r2SCAN predicts that bcc W symmetric tilt Σ9 (221)/[1-10] GB with H solute (solute coverage of one atom per 0.90 nm²) (remark: not checked against measurements) has a free surface segregation energy of an interstitial solute relative to bulk W, solute left in place on cleaving (< 0 when bound) of -1.64 eV.